With DD-PBE0 on HSE06 geometries, we obtain for the C–Mg complex (C_{Al}–Mg_{Al}) in corundum (aluminum(III) oxide) (charge -1, spin 1/2, about C1 symmetry, nucleus: O with 1 C at 1.37 Å, 1 Mg at 2.01 Å and 2 Al at 2.08 to 2.12 Å, 1.37 Å from the atom with the most spin) an a_iso(¹⁷O) of -25.6 MHz, a ¹⁷O dipolar hyperfine coupling T (A∥ = a_iso + 2T) of -12.4 MHz, a ¹⁷O NQCC of -9.57 MHz and a site spin magnetisation (Voronoi-cell integration) of 0.061 electrons.
With HSE06 hybrid DFT, we obtain for the Y–vacancy complex (Y_{Hf}–V_{O}) in hafnium(IV) oxide [Pca2_1] (charge +2, spin 1/2, on the O site with 3 Hf at a mean 2.10 Å, about C1 symmetry, nucleus: O with 3 Hf at 2.05 to 2.33 Å and 1 O at 2.30 Å, 2.3 Å from the atom with the most spin) (remark: the electron may be partly the host's own) an a_iso(¹⁷O) of -46.1 MHz, a ¹⁷O dipolar hyperfine coupling T (A∥ = a_iso + 2T) of -59.0 MHz, a ¹⁷O NQCC of -5.85 MHz, an EFG asymmetry parameter η of 0.35, a site spin magnetisation (Voronoi-cell integration) of 0.362 electrons and a net s-electron spin within the atom's projector augmented-wave sphere of 0.008 electrons.